Calculated properties

LAK on r2SCAN geometries run on amorphous indium gallium zinc oxide with an atomic ratio of In:Ga:Zn = 3:2:1, Zn atom (bonded to 4 O and 2 H; to 4 O without the defect; 1.89 Å from the defect) at an O vacancy holding two H (charge 0; as two H on metals; the missing O was bonded to 2 In, 1 Ga and 1 Zn; nearest metals Zn at 1.9 Å, Ga at 2.1 Å, In at 2.5 Å, In at 3.1 Å and In at 3.6 Å) (remark: such values missed their lab check; a learned potential made the glass) finished: ⁶⁷Zn quadrupole coupling C_Q (eQV_zz/h) = 17.6 MHz
HSE06 on r2SCAN geometries run on amorphous indium gallium zinc oxide with an atomic ratio of In:Ga:Zn = 1:1:2, Zn atom (bonded to 4 O; 2.27 Å from the defect) at interstitial H (charge -1; as H on metal; nearest metals Zn at 1.7 Å, In at 1.9 Å, Zn at 2.3 Å, Zn at 2.9 Å and Ga at 3.1 Å) (remark: such values missed their lab check; a learned potential made the glass; usually not the lowest form at this charge; includes a lasting rearrangement of the glass) finished: ⁶⁷Zn quadrupole coupling C_Q (eQV_zz/h) = -29.6 MHz
HSE06 on r2SCAN geometries run on InGaZnO4 quenched into the amorphous state at 270 K ps⁻¹, In atom (bonded to 4 O at 2.02 to 2.08 Å), no defects, quench #7 (remark: such values missed their lab check, which had only other elements; a learned potential made the glass) finished: indium-115 quadrupolar coupling C_Q = 225 MHz
HISS + one-dimensional multiphonon theory with HSE06 coupling run on monoclinic HfO2, Ir atom occupying a Hf lattice site (IrHf), total spin moment of 0 μB in the -1 charge state and 1 μB in the -2 charge state (remark: a lower electronic state was found; one charge is never the lowest (negative U); one vibration describes it poorly; from an extrapolated curve; such values missed their lab check badly, and real capture can be far faster) finished: electron capture cross-section σ_n at 300 K via direct multiphonon emission, defect charge q = -1 before capture = 5.6e-20 cm²
LAK on r2SCAN geometries run on amorphous Ga-Zn-O with Ga:Zn = 1:2, O atom (neighbours Ga at 1.86 Å (which has 4 O), Zn at 1.99 Å (3 O), Zn at 2.00 Å (4 O), Zn at 2.03 Å (3 O); 2.91 Å from the defect) at an O vacancy (charge +1; the missing O was bonded to 4 Zn; nearest metals Zn at 1.8 Å, Zn at 2.2 Å, Zn at 2.2 Å, Zn at 2.5 Å and Zn at 3.3 Å) (remark: a learned potential made the glass; it may ionize in a larger cell; this form is never the stable one in HSE06) finished: site-projected s spin magnetisation (PAW sphere) = 0.014 electrons, p spin population ρ_p inside the atom's PAW sphere = 0.040 electrons
DD-RSH-CAM run on molybdenite (MoS2) (space group P6_3/mmc), F atom occupying a S lattice site (FS) (remark: this method missed its lab check) finished: (+/0) defect level above the top of the valence band = 0.49 eV, (+/0) defect level below the bottom of the conduction band = 0.98 eV
r2SCAN ΔSCF run on 4H-CSi (space group P6_3mc), Si monovacancy next to an interstitial H atom (V_{Si}–H_{i}), 4H polytype, charge -3, on the Si site with 4 C at 1.88 to 1.89 Å, atom: C with 3 Si at 1.77 to 1.78 Å, 2.1 Å from the defect (remark: such values missed their lab check) finished: carbon 1s core-electron binding energy minus its value at the same site in the defect-free lattice = -2.97 eV, C 1s XPS chemical shift vs. the mean of all carbon sites in the defect-free crystal = -3.00 eV, initial-state C 1s binding-energy shift with respect to the corresponding site in the pristine crystal = -2.83 eV, final-state relaxation contribution to the C 1s BE shift from the perfect-lattice value at the same site = -0.14 eV
DFT-PBEsol run on Ti substituting for Si at the coincidence interface of C54 TiSi2(001) with bcc Ta(110), one antisite atom per 1.18 nm², matched at 6:15 surface cells, rotated by 10.7°, Ta strained by 1.6% and 0.2%, with a the shortest axis and c the longest (remark: the same calculation in r2SCAN missed its lab check; an idealized interface, with no sites tried inside the Ta; the conductor would break within itself first) finished: Rice–Wang change in W_sep per antisite atom for the antisite on the Ta-side fracture surface (negative if embrittling) = 3.19 eV
ωB97X-D3(BJ) run on gaseous Ru(allyl)(CO)⁺, singlet, cation of: (allyl)(carbonyl)ruthenium finished: center-to-ligand d_min(Ru–C) = 1.828 Å, largest Ru–C separation between centre and ligand = 2.117 Å, C-Ru-allyl angle = 96 degrees
DFT-r2SCAN run on nitrogen incorporated in place of oxygen in an amorphous In-Zn-O network (In-to-Zn ratio of 1 to 2), charge +1, as N bonded to an O, with O bonded to Zn at 1.98 Å, Zn at 2.12 Å, and N bonded to Zn at 1.94 Å, Zn at 1.99 Å, Zn at 2.00 Å (remark: a learned potential made the glass) finished: O-N bond length = 1.590 Å, largest harmonic vibrational wavenumber with only the defect atoms free to move = 681 1/cm, q_Bader of that O = -0.90 e, q_Bader of that N = -0.88 e
DFT-r2SCAN run on P substituting for Co at the coincidence interface of Si-terminated CoSi2(111) with N-terminated WC-type TaN(0001), substituting for Co 1.1 Å from the interface plane, one solute atom per 0.86 nm², matched at 7:12 surface cells, rotated by 10.9°, TaN strained by -2.2% and -2.2% (remark: not checked against measurements; an idealized interface, with no sites tried inside the TaN; a lower structure may exist; the clean interface may be only metastable) finished: solute segregation energy, referenced to a substitutional site in bulk CoSi2 (negative values favour segregation) = -0.42 eV
ωB97M-V//r2SCAN+rVV10 run on Hf(NMe2)4 adsorbed on GaN(0001), with NH2 on three in four of the top Ga atoms and NH3 on the rest, coverage 0.95 per nm², intact (remark: not checked against measurements; the slab has an unscreened polarization field) finished: energy of adsorption, negative when adsorption is favorable = -0.82 eV
CCSD(T)//ωB97X-D3(BJ) run on polar dissociation of an isolated GeHCl molecule to GeH⁺ and Cl⁻ by electron impact (remark: not checked against measurements) finished: thermodynamic threshold energy at 0 K = 8.22 eV
binary-encounter-Bethe (BEB) theory on Hartree-Fock orbitals with an ωB97M-V threshold run on gaseous B(CF3)2, name: bis(trifluoromethyl)boron (remark: not checked against measurements) finished: total ionization cross section at an incident electron energy of 12 eV = 0.0984 Å², total ionization cross section at an incident electron energy of 15 eV = 0.272 Å², total ionization cross section at an incident electron energy of 20 eV = 0.852 Å², total ionization cross section at an incident electron energy of 30 eV = 3.51 Å², total ionization cross section at an incident electron energy of 50 eV = 7.01 Å², total ionization cross section at an incident electron energy of 70 eV = 8.64 Å²
DFT-r2SCAN run on Y-substituted wurtzite GaN (33.3% cation-site substitution), (0001) growth plane, 0% biaxial strain, disorder represented by a single quasi-random Ga32Y16N48 supercell (remark: not checked against measurements) finished: a-axis length = 3.405 Å, c-axis lattice parameter = 5.314 Å
DFT-r2SCAN run on InGaZnO4 (R3m) with Sb on 11.1% of the Ga sites (1.4×10²¹ cm⁻³), crystal with Ga and Zn in separate layers, periodic array of neutral dopants, at the undoped r2SCAN lattice, no spin-orbit coupling (remark: not checked against measurements) finished: VBM shift upon doping, with host-core alignment = 0.000 eV, unfolded spectral weight of the valence band maximum = 97 %, VBM weight on Sb = 0.1 %